First-principles data

- m-hafnium(IV) oxide, Ir<sub>i</sub>, charge +2, spin 1/2, about Ci symmetry, nucleus: Hf with 7 O at 2.04 to 2.25 Å and 1 Ir at 2.58 Å, 2.58 Å from the atom with the most spin, mean of 2 alike: DD-PBE0 on HSE06 geometries (remark: hardly checked against measurements for such a metal; the isotropic part lacks core polarization) Hf-177 isotropic HFCC -4.00 MHz, ¹⁷⁷Hf anisotropic hyperfine parameter b (A∥ = a + 2b) 0.49 MHz
- solid Co(C12H12) (C12H12 has SMILES c1c[cH-]c(CCc2ccc[cH-]2)c1), molecular crystal, space group P-3c1, 18 formula units per primitive cell: r²SCAN-D4//rev-vdW-DF2 (remark: the same calculation in rev-vdW-DF2 missed its lab check on differences between like compounds) vibrationless sublimation energy Δ<sub>sub</sub>E at 0 K 90.1 kJ mol⁻¹, heat of sublimation at 298 K (approximated as static energy − 2RT) 85.1 kJ mol⁻¹, D4 dispersion correction to the static sublimation energy 54.2 kJ mol⁻¹